Computed values

Formula; Space group; Method; Result
Y2RhSb; P21/m; r2SCAN meta-GGA; "interband contribution to ε2 at 3 eV 12; interband contribution to ε2 at 5 eV 9.2"
Fe2O(CO3)2; C2/c, #15; r²SCAN+U+rVV10 shifted to the HSE06 gap; "direct absorption edge (α = 1 μm⁻¹) 4.12 eV; calculated E_onset − Eg 0.08 eV; direct absorption edge (α = 10 μm⁻¹) 4.32 eV; absorption coefficient at 589 nm from direct transitions 0.00 per μm; ideal solar cell efficiency for a 0.5 μm thick absorber with direct absorption only 0.0 %"